Calculated properties

Q: What does PET-MAD-S 1.6+D3(BJ) (machine-learned potential) give for the PtK₂H₄ (1 0 0) surface (#136) (11.1 Å thin film)?
A: The surface energy per unit area is 0.3 J m-2.

Task: estimate the OFR2 result for AlIn₂Sr₂ (#12).
Answer: D(E) averaged from about 0.2 eV below to about 0.2 eV above EF 0.476 states/eV per atom

Q: What does r²SCAN give for the In₃Ag₇ (1 0 0) surface (#12) (14.6 Å thin film)?
A: The mean nearest-neighbour distance is 2.894 angstrom, the film thickness t from the outermost nuclear positions is 13.39 angstrom and the shortest nearest-neighbor distance is 2.816 angstrom.

Q: What does r²SCAN give for SnIn₂Ag₅ (#47) (remark: doubtful: the k-mesh, or the interpolation on it, may be too coarse)?
A: The D(E) averaged from about 0.4 eV below to about 0.4 eV above EF is 0.317 states/eV per atom.

Q: What does r²SCAN give for BaPt2In (R-3m)?
A: The ΔHf is -0.8 eV atom⁻¹.

Task: estimate the MACE-MPA-0 (machine-learned potential) result for a Sb substitutional on Sn (SbSn) in Heusler SnNi₂Ti (substitution level 1/8).
Answer: energy of substitution 0.3 eV

Q: What does r²SCAN give for Zr2Ti2PdAu (I-4m2)?
A: The incompressibility is 134 GPa.

Q: What does HSE06 give for a (110) film of WIr (about 8 Å thick, with Rh for the outermost Ir)?
A: The WF is 4.2 eV.